Computed values

## CuAgZnSiSe2Te2 (space group C2)
DFT-PBEsol results
remark: doubtful: the gap is so narrow that the bands may be crossed or inverted
calculated bandgap energy: 0.02 eV

## ScCu$_2$Si(001) surface (space group Cmcm, No. 63), t$_{film}$ = 9.5 Å
DFT-PBEsol results
calculated bandgap energy: 0.00 eV

## UCuC2 (space group P4/nmm)
DFT-HSE06 results
calculated bandgap energy: 0.00 eV

## CsRbAg6Se4 (space group Cm)
DFT-HSE06 results
calculated bandgap energy: 0.94 eV

## SrY$_4$In$_5$(110) surface (space group P4/mmm, No. 123), t$_{film}$ = 10.6 Å
DFT-HSE06 results
calculated bandgap energy: 0.00 eV

## La$_3$IrPt(001) surface (space group C2/m, No. 12), t$_{film}$ = 9.4 Å
optB88-vdW results
calculated bandgap energy: 0.00 eV

## TaW$_3$Mo$_4$(010) surface (space group Immm, No. 71), t$_{film}$ = 4.5 Å
DFT-HSE06 results
calculated bandgap energy: 0.00 eV

## SrSc$_4$Zn$_5$(110) surface (space group P4/mmm, No. 123), t$_{film}$ = 9.6 Å
DFT-HSE06 results
calculated bandgap energy: 0.00 eV

## IrNi$_5$Zn$_4$(110) surface (space group P4/mmm, No. 123), t$_{film}$ = 7.4 Å
DFT-HSE06 results
calculated bandgap energy: 0.00 eV

## Co$_2$Pt$_2$NiAl(110) surface (space group P4mm, No. 99), t$_{film}$ = 3.8 Å
DFT-HSE06 results
calculated bandgap energy: 0.00 eV

## ScMnPt$_2$(100) surface (space group I4/mmm, No. 139), t$_{film}$ = 4.1 Å
DFT-HSE06 results
calculated bandgap energy: 0.00 eV

## Pt2Cu, (0001) film, about 13 Å thick, with Au for the outermost Pt
DFT-HSE06 results
calculated bandgap energy: 0.00 eV